DFT results

Q: What does DD-r2SCAN give for tellurium at the oxygen position in α-alumina (R-3c) (minimum-energy configuration at every charge state) (remark: not checked against measurements)?
A: The relaxation volume (charge 0) is 27.8 Å³, the slope of the formation energy with tensile biaxial strain in the (001) plane (charge 0) is -764 meV/%, the slope of the formation energy with tensile strain under uniaxial stress along [100] (charge 0, minimum over orientations) is -295 meV/% and the slope of the formation energy with tensile strain under uniaxial stress along [100] (charge 0, maximum over orientations) is -257 meV/%.